First-principles data

* Mg3(BO3)(OH)3 [P63/m]: hybrid DFT (HSE06) theoretical direct gap Eg^dir 5.30 eV, theoretical band-gap energy (incl. SOC) 5.30 eV
* W3Al [Pm-3n]: DFT (r2SCAN) imaginary part of the interband dielectric function at 3 eV 22, imaginary part of the interband dielectric function at 5 eV 15
* CsYCdSe3 [Cmcm]: r²SCAN+rVV10 shifted to the HSE06 gap na(589 nm) 2.48, b-axis refractive index at 589 nm 2.35, refractive index for 589 nm light polarised parallel to the c-axis 2.51
* C14H12CuN2O8S2 [P-1]: r²SCAN+rVV10 stiffness matrix element C11 25.3 GPa, stiffness matrix element C12 16.5 GPa, stiffness matrix element C13 14.3 GPa, stiffness matrix element C22 48.6 GPa, stiffness matrix element C23 12.8 GPa, stiffness matrix element C33 22.1 GPa
* Sr2CoO2Br2 [I4/mmm]: r²SCAN+U+rVV10 maximum sphere-projected spin moment 2.48 μB
* NiZn3 [P63/mmc]: DFT (r2SCAN) modulus of rigidity (G) 49.8 GPa, Young's modulus 133 GPa, Poisson's ratio ν 0.33, ρ 8.42 g/cm3, bulk modulus (K) 134 GPa, A^U 0.28
* CaYCo4 [F-43m]: DFT (r2SCAN) real part of the relative permittivity at 633 nm -9.8, dielectric loss factor ε″ at 633 nm wavelength 22
* Mo2Pd9Cu [P4/mmm]: DFT (r2SCAN) magnitude of the Cu quadrupole coupling constant 8.46 MHz, highest nuclear quadrupole resonance frequency of copper 4.23 MHz
* KNbSe2 [P63/mmc]: DFT (r2SCAN) distance between the nearest niobium and selenium atoms 2.64 angstrom, distance between the nearest potassium and selenium atoms 3.21 angstrom
* TiPd3Be2 [P4/mmm]: DFT (r2SCAN) formation energy from the elements -0.59 eV per atom
* NiP2O6 [C2/c]: r²SCAN+U DOS effective mass md* of the conduction band 25 m0, conduction-band effective DOS at room temperature 3.1e+21 per cm³, energy difference from the first conduction band to the next with the same spin 0.00 eV, mh 4.5 m0, m*_DOS,h 4.0 m0, valence-band effective DOS at room temperature 2e+20 per cm³
* La2CuInSe5 [Pnma]: DFT (r2SCAN) magnitude of the In quadrupole coupling constant 61.3 MHz, highest nuclear quadrupole resonance frequency of indium 10.2 MHz